Bi2CuAgO4 (P-6m2), at the lattice parameters of Y2CuAgO4 by evGW0@r²SCAN → computed lowest direct band-gap energy E_dir 2.372 eV
Ru4NiAl5 (C2/m), on the lattice of Ru4NiSi5 by SevenNet-l3i5 (machine-learned potential) → Hill-averaged shear modulus GH 91.20 GPa, Young's modulus (Voigt–Reuss–Hill average) 244.9 GPa, νH 0.343, speed of sound (longitudinal, polycrystalline) 6.945 km s⁻¹, transverse acoustic velocity vT in polycrystalline form 3.398 km s⁻¹, Debye temperature from elastic wave velocities 488.7 K
BaSrZrTiO6 (F-43m), +1.5% uniaxial strain along [001] by DFT-r2SCAN (remark: doubtful) → hole conductivity effective mass (directional harmonic mean) 1.266 m₀
AgAuNiIn (P3m1) by DFT-PBEsol → volume 16.5 Å³/atom
RuIrO4 (Pmn21), (001) biaxial strain, ε = +1.2% by DFT-r2SCAN → volume 10.7 Å³/atom
HfSHCl (R3m) by HSE06+D3(BJ) → computed lowest direct band-gap energy E_dir 3.422 eV, hole conductivity effective mass (directional harmonic mean) 0.791 m₀
V3Cr3Ge2 (Pmm2) by DFT-r2SCAN → volume 12.4 Å³/atom
HfZr5Se6 (P-62m) by DFT-HSE06 → compression modulus 108 GPa
AuPt5 (C2/m), 16 GPa by EAM (force field) → volume 14.6 Å³/atom
CoSnH6 (R-3) by DFT-PBEsol → lowest q = 0 optical phonon frequency ν_opt (minus sign if imaginary) -124.4 cm-1
Hg4ZnSe2Te3 (R3m), under +4.5% shear between [0001] and [1-100] by DFT (LDA) → E_strain 2.467 meV atom⁻¹, σ_shear 0.573 GPa
Cu2In2S3Te (C2), at 2 GPa by DFT-PBEsol → volume 22.1 Å³/atom
C6H12P2O8 (P-1) by rVV10 → lowest q = 0 optical phonon frequency ν_opt (minus sign if imaginary) 56.00 cm-1
MoSi4C5 (R3m) by PBEsol+SOC → electronic DOS in a window of about ±0.2 eV centered on the Fermi energy 0.137 states/eV per atom
Ir6Pt (C2/m) by DFT-PBEsol → electronic DOS in a window of about ±0.2 eV centered on the Fermi energy 0.953 states/eV per atom, Hill-averaged shear modulus GH 216.7 GPa, Young's modulus (Voigt–Reuss–Hill average) 544.3 GPa, νH 0.256, speed of sound (longitudinal, polycrystalline) 5.412 km s⁻¹, transverse acoustic velocity vT in polycrystalline form 3.100 km s⁻¹
Pd3Au2Ga2 (C2/m), -3% uniaxial strain along [001] by DFT-HSE06 (remark: doubtful: the cells may differ in a second way, such as a distortion that only some of them made, so their differences needn't come from the stated change) → electronic DOS in a window of about ±0.2 eV centered on the Fermi energy 0.273 states/eV per atom, E_strain -1.098 meV atom⁻¹, applied uniaxial stress (σ > 0 for tension) -1.362 GPa